Calculated properties

With DFT-PBEsol, we obtain for Cs2Ag2TiTe4 in C222 a hole conductivity effective mass (directional harmonic mean) of 0.658 m_0, a modulus of rigidity (Hill average) of 12.16 GPa, an isotropic Young's modulus in the Voigt–Reuss–Hill (VRH) scheme of 30.82 GPa, a Poisson's ratio from the Hill-averaged bulk and shear moduli of 0.267 and a longitudinal wave velocity of the polycrystalline aggregate of 2.613 km s⁻¹.
With DFT-r2SCAN, we obtain for orthorhombic Zr3Mn3Co3Si2Ge in Imm2, No. 44 (remark: doubtful) a hole conductivity effective mass (directional harmonic mean) of 0.513 m_0.
With r2SCAN+SOC, we obtain for rhombohedral Fr2BaPbF6 in R3, No. 146 (remark: doubtful) a hole conductivity effective mass (directional harmonic mean) of 1.195 m_0.
With DFT-r2SCAN, we obtain for tetragonal BeZnSi2Sb4 in I-4, No. 82 a hole conductivity effective mass (directional harmonic mean) of 0.154 m_0.
With DFT-r2SCAN, we obtain for monoclinic Be2ZnCdS4 in Pm, No. 6 (remark: doubtful) a hole conductivity effective mass (directional harmonic mean) of 0.860 m_0.
Calculations on monoclinic GaAl3P3Sb in Cm, No. 8 with DFT (LDA) (remark: doubtful: the gap is so narrow that the bands may be inverted) yield a hole conductivity effective mass (directional harmonic mean) of 0.291 m_0.
Calculations on CrAlSe3 in Cmc21 with DFT-r2SCAN yield a hole conductivity effective mass (directional harmonic mean) of 0.725 m_0 and a largest on-site spin moment of 3.056 μ_B.
Calculations on BaAl2SiSe6 in P1 with DFT-PBEsol (remark: doubtful) yield a hole conductivity effective mass (directional harmonic mean) of 0.891 m_0.
With PBEsol+D3(BJ), we obtain for cubic perovskite CsHgF3 in Pm-3m, No. 221 ((111) biaxial strain, ε = -1.2%) (remark: doubtful) a hole conductivity effective mass (directional harmonic mean) of 0.761 m_0.
With DFT-r2SCAN, we obtain for monoclinic Cs2K2Cd2Te3Se in C2, No. 5 (remark: doubtful) a hole conductivity effective mass (directional harmonic mean) of 1.135 m_0.
With DFT-PBEsol, we obtain for triclinic Sr2In2Si2PN5 in P1, No. 1 (remark: doubtful) a hole conductivity effective mass (directional harmonic mean) of 1.827 m_0.
Calculations on orthorhombic Cd4ZnSe2Te3 in Imm2, No. 44 with r2SCAN+rVV10 yield a hole conductivity effective mass (directional harmonic mean) of 0.238 m_0.